Computed values

Formula & Space group & System & Functional & Remark & Result \\
\hline
YMn2Sn2 & I4/mmm & - & r2SCAN & not the ground state & formation energy per atom -0.36 eV per atom \\
Ga2Si2P3Br3 & - & isolated sheet & LDA & doubtful & ionization energy 6.00 eV \\
monoclinic Ti2ZrSnS8 & P2/m, no. 10 & - & GW (G₀W₀@r²SCAN) & - & calculated bandgap 1.08 eV \\
trigonal Ti3S2Se2Te2 & P3m1, no. 156 & - & HSE06+D3(BJ) & - & calculated bandgap 0.00 eV \\
orthorhombic Ba2MnSe4 & Fmmm, no. 69 & - & PBEsol & not the ground state & D(E) averaged from about 0.4 eV below to about 0.4 eV above E_F 0.612 states/eV per atom; highest spin moment of any atom 2.956 μ_B \\
tetragonal Zn4MnSe4Te & I-4, no. 82 & lattice parameters set to Cd4MnSe4Te values & PET-OMat-S (machine-learned potential) & - & elastic stiffness constant C44 20.50 GPa; Poisson's ratio from the Hill-averaged bulk and shear moduli 0.166; v_L (polycrystal) 3.246 km s⁻¹; aggregate shear-wave velocity V_S 2.054 km s⁻¹; Debye temperature from elastic wave velocities 216.3 K \\
NbRu2RhAl2 & P4mm & - & PET-OMat-S (machine-learned potential) & - & B_0 197 GPa \\
tetragonal YFeCd5 & P4/mmm, no. 123 & (110) plane strained biaxially by +1.6% & MGGAC & not the ground state & D(E) averaged from about 0.4 eV below to about 0.4 eV above E_F 0.641 states/eV per atom; highest spin moment of any atom 2.915 μ_B \\